formula	functional	remark	H_i migration barrier, [001] direction [eV]	H_i migration barrier, [1-30] direction [eV]
H diffusion along the Σ5 (310)[001] symmetric tilt grain boundary in fcc Al	PBEsol	the same calculation in r2SCAN missed its lab check	0.17	0.23